First-principles data

According to DFT-LDA, a bilayer of α-In2Se3 (fourfold side down) on α-In2Se3 (fourfold side up) in AcBbA AbBcA stacking (at +1% biaxial strain, sites lettered from the bottom, anions in capitals) (remark: not checked against measurements; a layer's own planes slip at some shifts, so it may keep its form only by symmetry) has a total energy with respect to the AcBbA BcCaB configuration of 90.90 meV per unit cell and an interlayer distance between facing atomic planes of 3.759 angstrom.